{"compound": "Cu3Au-type TiPt3", "system": "point defect Sc_Pt, x_Sc = 8.33%", "method": "HSE12s", "remark": "doubtful", "DOS within ~0.4 eV of E_F [states/eV per atom]": 0.563}
{"compound": "CaLaZnIn", "space_group": "F-43m", "system": "Pb substituting for In, 1 in 8", "method": "r²SCAN", "DOS within ~0.4 eV of E_F [states/eV per atom]": 0.549}
{"compound": "BaCu4As2 (barium copper arsenide)", "space_group": "No. 166", "system": "point defect Si_As, on 1 of 8 sublattice sites", "method": "r²SCAN", "DOS within ~0.4 eV of E_F [states/eV per atom]": 0.270}
{"compound": "Ti-Co-Pt compound TiCo2Pt", "space_group": "No. 131", "system": "point defect Sc_Ti, on 1 of 8 sublattice sites", "method": "GGA-PBEsol", "DOS within ~0.4 eV of E_F [states/eV per atom]": 0.984, "spin polarization around the Fermi energy [%]": -44.56, "total spin moment m_s of the cell [μ_B]": 13.94, "largest local spin magnetic moment μ_spin [μ_B]": 1.068}
{"compound": "Hf2Zr2NbS10", "space_group": "P-3m1", "system": "neutral S vacancy (site 3 of 5), 45-atom cell", "method": "rVV10", "DOS within ~0.4 eV of E_F [states/eV per atom]": 0.398}
{"compound": "Ti-Nb-Co compound TiNbCo6", "space_group": "No. 187", "system": "neutral point defect Ti_Co (site 1 of 2), 24-site supercell", "method": "HSE", "DOS within ~0.4 eV of E_F [states/eV per atom]": 0.479}
{"compound": "CaIn2Bi", "space_group": "P4/mmm", "system": "neutral Ca interstitial, 32-atom cell", "method": "vdW-DF-C09", "DOS within ~0.4 eV of E_F [states/eV per atom]": 0.422}
{"compound": "Mg3RuPd2Ge3", "space_group": "P-62m", "method": "HISS", "DOS within ~0.4 eV of E_F [states/eV per atom]": 0.319}